| formula | space group | system | theory | remark | result |
|---|---|---|---|---|---|
| BaLaCuS3 | P21/m | (010)-oriented surface, 6.1 Å film | DFT-HSE06 | - | theoretical band gap 2.0 eV |
| CaPtAs | Pmc21 | (110)-oriented surface, 3.9 Å film | DFT-HSE06 | - | theoretical smallest direct gap 1.100 eV |
| Sr6SeTe5 | C2/m | (010)-oriented surface, 6.9 Å film | DFT-r2SCAN | - | ionization energy 4.1 eV |
| SrNiSi2 | R-3m | - | DFT-PBEsol | - | density of states within about 0.4 eV of the Fermi level 0.372 states/eV per atom |
| ordered Cd0.75Zn0.25S | Cc | neutral cadmium monovacancy (site 3 of 3), 32-atom cell | DFT-r2SCAN | doubtful: the moment doesn't fit the electron count, so bands are partly filled on this k-mesh | net spin moment of the cell 1.685 μB; largest spin moment on one atom 0.350 μB |
| Co2PdAu6 | C2/m | - | DFT-PBEsol | - | density of states within about 0.4 eV of the Fermi level 1.020 states/eV per atom; spin polarisation near the Fermi level -70.07 %; shear modulus (Hill average) 42.28 GPa; Young's modulus (Hill average) 117.7 GPa; highest zone-centre vibration of the computed cell 198.4 cm⁻¹; largest spin moment on one atom 1.848 μB |
| Cs3F2Cl | P-3m1 | (10-10)-oriented surface, 3.8 Å film | DFT-HSE06 | - | ionization energy 6.1 eV |
| perovskite LiNiH3 | - | - | DFT-HSE06 | - | density of states within about 0.4 eV of the Fermi level 0.131 states/eV per atom |
| Mn2Fe2Co3 | Imm2 | - | DFT-r2SCAN | doubtful: it includes the strain energy of another functional's geometry | energy of formation 0.3 eV/atom |
| Ca2LuSbO6 | R-3 | - | DFT-HSE06 | - | theoretical widest gap near the Fermi level 5.570 eV; theoretical gap between filled and empty levels 5.570 eV |
| Ru2PtNiAl4 | R-3m | (11-20)-oriented surface, 8.4 Å film | DFT-r2SCAN | - | surface energy 2.0 J/m2 |
| CoAg7 | Fmmm | - | DFT-r2SCAN | - | net moment 0.2 μB/atom |
| Ba2AuAg3Sn4 | C222 | K substituting for Ba, 1 in 6 | DFT-r2SCAN | - | lattice constant a 6.790 Å; lattice constant b 6.832 Å; lattice constant c 11.48 Å; mean distance from the doped site to its 16 nearest neighbours 3.710 Å; change in volume per atom -0.256 % |
| ordered CdS0.5Te0.5 | Pmn21 | (100)-oriented surface, 8.7 Å film | DFT-HSE06 | - | theoretical band gap 2.4 eV |
| Ge9Si2C | P3m1 | - | PBEsol+D3(BJ) | - | density of states within about 0.4 eV of the Fermi level 0.102 states/eV per atom |
| Cu2InGaSe2Te2 | C2 | - | HISS+SOC | - | theoretical smallest direct gap 1.194 eV |